Calculated properties

compound	case	method	remark	energy of mixing from SnGeSe2 and SnGeTe2 as such sheets [meV/atom]
Sn2Ge2Te3Se	sheet	RPBE	doubtful: it includes the strain energy of another functional's geometry	8.594